Computed values

formula & method & remark & C-H distance in the transition state (breaking bond) [Å] & net Bader charge on the adsorbate in the transition state [e] & zero-point correction to the forward barrier [eV] \\
\hline
loss of one H atom from adsorbed CHCHO to the Ir(100) surface, leaving CHCO* and H* & rev-vdW-DF2 & the saddle has no imaginary mode on a rigid slab; the saddle is mainly another motion than the bond's breaking & 1.14 & -0.52 & -0.08 \\